First-principles data

| Crystal | Symmetry | Case | Method | Remark | Result |
|---|---|---|---|---|---|
| Na2 Pd1 Se2 | Cmc21, No. 36 | conduction electrons | r2SCAN + SOC | The undoped crystal's own electrons and holes change the coefficient by 10 μV/K or more up to 10¹⁹ per cm³ at 900 K, and the second set's often at heavier doping and lower temperature too. Those values hang on the gap, and on giving electrons and holes the same relaxation time. r2SCAN usually makes a gap too narrow. HSE06 gives these bands a gap of 1.54 eV | thermoelectric power (TEP) at 900 K with doping of 1e+18 per cubic centimetre -454 μV/K; thermoelectric power (TEP) at 900 K with doping of 1e+19 per cubic centimetre -502 μV/K; thermoelectric power (TEP) at 900 K with doping of 1e+20 per cubic centimetre -315 μV/K; thermoelectric power (TEP) at 900 K with doping of 1e+21 per cubic centimetre -138 μV/K |
| CuIn4SnS8 | R3m | at 300 K | DFT (r2SCAN) | - | frequency below which phonons contribute 50% of κ_L 29 cm⁻¹; frequency below which phonons contribute 90% of κ_L 100 cm⁻¹ |